Simulation summary

We ran PBEsol on substitutional Zn on the Tl site in Fr2TlRhF6 (Fm-3m) (1 in 4) and found that its substitution energy E_sub is 2.1 eV. When BaMg2Ag2Ga2 (R-3m) is calculated with PBEsol, the volume per atom is 23 Å3/atom. In experiments on ErOs2Si2 (I4/mmm), the ordered moment is 8.24 μB (for Er). When ErOs2Si2 (I4/mmm) is calculated with r2SCAN, the density of states N(E) averaged over approximately E_F ± 0.2 eV is 1.044 states/eV per atom, the spin polarization ratio near the Fermi energy is -49.48 % and the highest spin magnetic moment among all atomic sites is 2.865 μ_B. We ran HSE06 on a (010)-oriented surface of KGa (Pnma) (8.9 Å film) (remark: doubtful: it includes the strain energy of another functional's geometry) and found that its surface energy γ is 0.5 J m⁻².